Simulation summary

formula, space group, system, method, remark, result
reaction of cyclopentadienylzirconium trichloride (ZrCpCl3*) with AlI2* to ZrCpCl2* + AlClI2* on Al-terminated D0_23 ZrAl3(110), -, -, RPBE//rev-vdW-DF2, this method puts whole depositions too far uphill, reaction energy (each species adsorbed separately) -0.48 eV
zinc(II) sulfide (ZnS), "F-43m, no. 216", "O substituting for S at the S core of a 30° Shockley partial, Burgers vector 1/6⟨112⟩, line along ⟨110⟩, glide plane (111), core structure: glide set, unreconstructed, one defect per 15.2 Å of line", r2SCAN, -, "distance from O to its nearest atom (in the bulk, charge 0) 2.05 Å; Löwdin charge of O (in the bulk, charge 0) -1.24 e; relaxation volume (in the bulk, charge 0) -19.0 Å³"
gas-phase protolysis TaHCp2(OH)2 + H2O → TaCp2(OH)3 + H2, -, -, transition-state theory with Eckart tunneling on ωB97M-V//ωB97X-D3(BJ), this method missed its lab check on rates, "log10 of the rate constant in cm³ molecule⁻¹ s⁻¹ (100 °C, high-pressure limit) -24.0; log10 of the rate constant in cm³ molecule⁻¹ s⁻¹ (200 °C, high-pressure limit) -21.8; log10 of the rate constant in cm³ molecule⁻¹ s⁻¹ (300 °C, high-pressure limit) -20.3; log10 of the rate constant in cm³ molecule⁻¹ s⁻¹ (400 °C, high-pressure limit) -19.2"
monoclinic HfO2, P21/c, "C on O's site next to Y on Hf's site, charge +2, spin 1/2, on the O site with 3 Hf at a mean 2.08 Å, about C1 symmetry, nucleus: O with 1 C at 1.37 Å, 1 Hf at 2.12 Å and 1 Y at 2.29 Å, 1.37 Å from the atom with the most spin", HSE06, -, net p spin on the atom (in its PAW sphere) 0.090 electrons
H interstitial defect near the Al2O3–In0.5Ga0.5As(110) interface, -, "0.1 Å into the In0.5Ga0.5As from interface 2, the lower (110) face of In0.5Ga0.5As against Al2O3, bonded to 1 As at charge +1, bonded to 1 Ga at charge -1", TASK, one site in one model; its depth differs with its charge; the same calculation in HSE06 missed its lab check, transition level above valence band of In0.5Ga0.5As (+1/-1) 0.51 eV
MgZnO2 (Pmc21) with 12.5% of the Zn sites occupied by Mo (2.6×10²¹ cm⁻³), -, "ordered alloy, periodic neutral dopants, undoped r2SCAN lattice parameters, site sym. m, w/o SOC", LAK on r2SCAN geometries, "not checked against measurements; the host is distorted throughout the cell; another form is close in energy, and other methods may prefer it; the conduction band edge is ill-defined", shift on doping of the lowest level into which the conduction band edge splits (minority spin) -1.560 eV; spectral weight of the lowest level into which the conduction band edge splits (minority spin) 31 %; shift on doping of the second-lowest level into which the conduction band edge splits (minority spin) 1.187 eV; spectral weight of the second-lowest level into which the conduction band edge splits (minority spin) 41 %; shift on doping of the third-lowest level into which the conduction band edge splits (minority spin) 1.848 eV; spectral weight of the third-lowest level into which the conduction band edge splits (minority spin) 11 %
iridium(IV) oxide (IrO2), "P42/mnm, no. 136", "Os diffusion via vacancies, Ir-site species + V_Ir pair, chemical-potential range cut off by elemental precipitation or spontaneous vacancies, stability against other compounds not imposed", RPBE on r2SCAN geometries, the same calculation in r2SCAN missed its lab check; diffusion in real samples may be far faster, activation energy of diffusion with equilibrium vacancies (Ir-rich) 6.23 eV; activation energy of diffusion with equilibrium vacancies (O-rich) 4.40 eV
ordered Hf0.5Zr0.5O2, "Pc, no. 7", "complex formed by Sc substituting for Hf and Ta substituting for Hf, polar orthorhombic phase, Hf and Zr in alternate (001) planes, charge -1, spin 1/2, about C1 symmetry, nucleus: O with 2 Zr at 2.13 to 2.20 Å, 1 Sc at 2.15 Å and 1 Ta at 2.20 Å, 2.2 Å from the atom with the most spin", DD-PBE0 on HSE06 geometries, -, isotropic ¹⁷O hyperfine coupling a 0.51 MHz; axial ¹⁷O hyperfine coupling b (A∥ = a + 2b) -3.58 MHz; quadrupole coupling eQVzz/h of ¹⁷O 0.94 MHz; net spin on the atom (in its Voronoi cell) 0.036 electrons
wurtzite aluminium nitride, "P63mc, no. 186", "complex formed by Ti substituting for Al and Zn substituting for Al, minimum-energy configuration at every charge state", DD-r2SCAN, not checked against measurements, transition level above valence band (+1/0) 0.87 eV; pressure coefficient of the transition level's height above the valence band (+1/0) -4 meV/GPa; pressure coefficient of the transition level's depth below the conduction band (+1/0) 48 meV/GPa
reaction of SiBr4 with Si2Cl6 to form SiBr3SiCl3 and SiBrCl3 in the gas phase, -, -, ωB97M-V//ωB97X-D3(BJ), not checked against measurements, "activation enthalpy at 298 K (from separated reactants, singlet path) 314.8 kJ/mol"
dissociation of adsorbed Ru(C2H5)F4 into adsorbed Ru(C2H4)F4 and H on the Al/Ru-terminated RuAl(110) surface, -, -, r2SCAN+rVV10//rev-vdW-DF2, this method puts whole depositions too far uphill; the slab's lower magnetic state isn't used, reaction energy (each species adsorbed separately) -0.40 eV
a-InGaZnO (In:Ga:Zn = 3:1:2), -, "Ga atom (with a share of the trapped electrons; neighbours O at 1.86, 1.87 and 2.00 Å; nearest metal In at 2.68 Å; 2.76 Å from the defect) at interstitial H (charge -1; as a hydroxyl; nearest metals Zn at 2.6 Å, In at 2.8 Å, Ga at 2.8 Å, In at 2.8 Å and Zn at 2.9 Å)", r2SCAN, "such values missed their lab check; a learned potential made the glass; it may ionize in a larger cell; metals trap two of the electrons, and in HSE06 such forms are almost never as stable as charge +1; the sign means little, as η is near 1", quadrupole coupling C_Q of ⁷¹Ga 20.2 MHz; field-gradient asymmetry η 0.95
amorphous In-Ga-Zn oxide (In:Ga:Zn = 3:1:1), -, "O atom (bonded to 2 In and 2 Ga; 3.81 Å from the defect) at interstitial H (charge +1; as a hydroxyl; nearest metals In at 2.6 Å, Ga at 2.7 Å, In at 2.7 Å, In at 2.8 Å and In at 2.8 Å)", r2SCAN, "such values missed their lab check; a learned potential made the glass; the sign means little, as η is near 1", quadrupole coupling C_Q of ¹⁷O 2.02 MHz; field-gradient asymmetry η 0.98
free-standing (0001) film of 6 cation layers cut from hexagonal (P-3m1) La2O3, -, "1 lutetium in place of lanthanum per 53 Å² cell, second cation layer, clean surfaces, 2×2, Miller indices from a 3.9×3.9×6.1 Å cell", one-shot HSE06 on r2SCAN+rVV10 orbitals and geometries, not checked against measurements; the k-mesh can miss a band edge; 4f levels left out, ionisation energy (face near the dopants) 6.26 eV; ionisation energy (far face) 6.21 eV; electron affinity (face near the dopants) 0.92 eV; electron affinity (far face) 0.87 eV; calculated band gap (counting any surface states) 5.3 eV
N_O defect in a-In-Ga-Zn-O with a cation ratio of In:Ga:Zn = 2:1:3, -, "O site with Ga, Zn, Ga neighbours at 1.86, 1.95, 1.95 Å in the undoped host", r2SCAN, "a learned potential made the glass; not checked against measurements, and a related check on crystals missed; the RPA puts such levels lower in energy; one site in one model", transition level below conduction band (+1/-1) 0.39 eV
zinc-blende gallium monophosphide, -, "complex formed by O substituting for P and Si substituting for Ga, charge +1, spin 1/2, about Cs symmetry, nucleus: O with 1 Si at 1.64 Å and 1 Ga at 2.00 Å, part of the defect, 2.96 Å from the atom with the most spin", HSE06, this charge is never the stable one, isotropic ¹⁷O hyperfine coupling a -149 MHz; axial ¹⁷O hyperfine coupling b (A∥ = a + 2b) -4.84 MHz; quadrupole coupling eQVzz/h of ¹⁷O -5.43 MHz; field-gradient asymmetry η 0.33; net spin on the atom (in its Voronoi cell) 0.088 electrons; net s spin on the atom (in its PAW sphere) 0.016 electrons
the aqueous equilibrium [Ta(HPO4)(OH)4(H2O)]⁻ ⇌ [TaO(HPO4)(OH)3(H2O)]²⁻ + H⁺, -, "ligand, in any protonation state: phosphate", ωB97M-V/SMD//B3LYP-D4 with no outer waters and a literature proton hydration energy, this method missed its lab check; the method's mean absolute error on like measurements is 4.1 log units, pKa at 25 °C 5.2; standard Gibbs energy of reaction at 25 °C 29.5 kJ/mol
beta-gallia, "C2/m, no. 12", "Ca substituting for Ga, charge +1, spin 1, on the Ga site with 6 O at a mean 2.00 Å, about C1 symmetry, nucleus: Ga with 4 O at 1.81 to 1.91 Å, 1.91 Å from the atom with the most spin", HSE06, the isotropic part lacks core polarization, isotropic ⁶⁹Ga hyperfine coupling a -36.6 MHz; axial ⁶⁹Ga hyperfine coupling b (A∥ = a + 2b) 0.95 MHz
amorphous Ga-Zn oxide (Ga:Zn = 5:1), -, "Ga atom (bonded to 4 O; 2.66 Å from the defect) at interstitial H (charge -1; as H on metal; nearest metals Ga at 1.7 Å, Ga at 1.9 Å, Ga at 2.7 Å, Ga at 3.3 Å and Ga at 3.4 Å)", HSE06 on r2SCAN geometries, such values missed their lab check; a learned potential made the glass; usually not the lowest form at this charge, quadrupole coupling C_Q of ⁷¹Ga 17.9 MHz
elemental ruthenium (Ru), "P63/mmc, no. 194", "cobalt atoms randomly occupying ruthenium lattice sites, concentration of 12.0 per 100 lattice sites, magnetic moments initialized parallel", PBEsol, -, density of states at the Fermi level 0.94 states/(eV atom)
"(Dy, F) co-doped anatase TiO2 (1 Dy_Ti + 1 F_O in 16 f.u.)", -, "lowest-energy configuration found, zero stress, space group Pm, axes of the ideal anatase cell with a ≤ b", r2SCAN+rVV10, not checked against measurements; functionals give different space groups, lattice constant a 3.779 Å; lattice constant b 3.802 Å; lattice constant c 9.767 Å; volume per formula unit 35.08 Å³; largest deviation of a cell angle from 90° 0.1 degrees
V_O+H complex in a-InWO with In:W = 5:1, -, averaged over 4 sites surrounded by 4 In, HSE06, "a learned potential made the glass; not checked against measurements; leaves out levels buried in the valence band; some of its traps are shallow in r2SCAN, and may ionise in a larger cell", filled Kohn-Sham defect level relative to the conduction band minimum (charge -1) -1.41 eV
a-InGaZnO (In:Ga:Zn = 1:1:2), -, "In atom (bonded to 6 O at 2.07 to 2.44 Å), pristine, quenched model 7", LAK on r2SCAN geometries, "such values missed their lab check, which had only other elements; a learned potential made the glass", quadrupole coupling C_Q of ¹¹⁵In 243 MHz
planar-constrained hexagonal h-Al0.75Sc0.25N with 2.08% of the cations replaced by Ca and 2.08% by Si, -, "stress-free, Al34Sc12SiCaN48 SQS supercell, one configuration", PBEsol, not checked against measurements, energy relative to the wurtzite phase 85.6 meV per formula unit
"Zn-doped Ge (Fd-3m, 6.8×10²⁰ cm⁻³, 1.56 at.% substitutional Zn)", -, "neutral dopants in a periodic supercell, undoped r2SCAN lattice parameters, without SOC, CBM taken at L", HSE06 on r2SCAN geometries, not checked against measurements, number of free holes per dopant 2
"indium gallium oxide (amorphous, 1 In per 2 Ga)", -, "In atom (bonded to 5 O; 3.50 Å from the defect) at an O vacancy holding two H (charge +2; as one H on metal and a hydroxyl; the missing O was bonded to 2 In and 1 Ga; nearest metals Ga at 1.9 Å, In at 2.3 Å, In at 2.4 Å, In at 3.4 Å and Ga at 3.5 Å)", r2SCAN, "such values missed their lab check, which had only other elements; a learned potential made the glass; includes a lasting rearrangement of the glass", quadrupole coupling C_Q of ¹¹⁵In 68 MHz; field-gradient asymmetry η 0.83
"hexagonal wurtzite CdS (P6₃mc) containing 5.5×10²⁰ Ga per cm³ on Cd sites, 2.78% of them", -, "neutral dopants in a periodic supercell, lattice constants fixed at the undoped r2SCAN+rVV10 values, without SOC", TASK on r2SCAN geometries, the same calculation in HSE06 missed its lab check, Fermi level above the valence band edge 3.465 eV; rise of the absorption edge 0.808 eV; optical effective mass of the electrons 0.415 m_e; unscreened plasma energy 1.36 eV
platinum dialuminide (PtAl2), "Fm-3m, no. 225", "C1 (fluorite) structure, pulled along [100] with a hydrostatic tensile preload held at 2 GPa, other stresses relaxed, stress and strain net of the preload", r2SCAN, -, distance between the Al-Al neighbours that the load stretches most (at 0% tensile strain) 2.964 Å; distance between the Al-Al neighbours that the load stretches most (at 1% tensile strain) 2.993 Å; distance between the Al-Al neighbours that the load stretches most (at 2.5% tensile strain) 3.038 Å; distance between the Al-Al neighbours that the load stretches most (at 5% tensile strain) 3.112 Å; distance between the Al-Al neighbours that the load stretches most (at 7.5% tensile strain) 3.186 Å
"heavily sulfur-doped 3C-SiC (F-43m, doping concentration 1.5×10²¹ cm⁻³, 3.12% C-site substitution)", -, "periodically doped with neutral impurities, r2SCAN cell parameters from before doping, excluding SOC", LAK on r2SCAN geometries, "the same calculation in HSE06 missed its lab check; the mass is rough, as the band is strongly mixed", optical effective mass of the electrons 0.417 m_e; unscreened plasma energy 3.16 eV
a shorted capacitor of wurtzite AlN (0001) between W(110) electrodes, -, "8 cation planes thick, bcc W strained to fit the film, abrupt single-domain model, polarized from bottom to top, with one N vacancy in the outermost layer at the bottom interface, one per 42 Å², neutral cell, planes counted from the interface that the polarization points away from", r2SCAN+rVV10, not checked against measurements, density of states at the Fermi level in cation plane 7 0.0041 per eV per cation; density of states at the Fermi level in cation plane 8 0.023 per eV per cation
4H-SiC, P63mc, "C on Si's site next to Ge on Si's site, 4H polytype, charge 0, on the Si site with 4 C at 1.89 to 1.90 Å and the Si site with 4 C at 1.88 to 1.89 Å, atom: C with 4 C at 1.65 to 1.68 Å, part of the defect", PBEsol ΔSCF on r2SCAN geometries, such values missed their lab check, core-level C 1s binding-energy shift (relative to the mean over C's sites in the perfect crystal) 3.26 eV
Mg 5-mer on clean Si(100) reconstructed p(2×2) with buckled dimers, -, "lowest-lying isomer found, unreacted with the support", r2SCAN+rVV10, this method missed its lab check, energy per atom relative to the bulk metal -0.33 eV; binding energy per atom against free atoms (positive if bound) 2.15 eV; energy to split into adsorbed clusters of 3 and 2 atoms 0.26 eV